Simulation summary

Calculations on BiCu3InPd (P-6m2) with LDA yield a density of states within about 0.2 eV of the Fermi level of 0.320 states/eV per atom.
With GGA-PBE, we obtain for AuCK5O (R3m) a density of 2.510 g/cm³, a mean distance to the nearest neighbour of 2.680 Å, a lattice constant a of 5.128 Å and a mean distance from the O site to its first shell of neighbours of 2.120 Å.
Calculations on Ga2AlAs2Sb (Imm2) (-1.5% uniaxial strain along [100]) with PET-OMAD-S (machine-learned potential) yield a volume of 24.5 Å³/atom.
With AM05, we obtain for Cu5PdSn2 (Pm) (-0.5% strain applied along the [100] axis) a density of states within about 0.2 eV of the Fermi level of 0.311 states/eV per atom.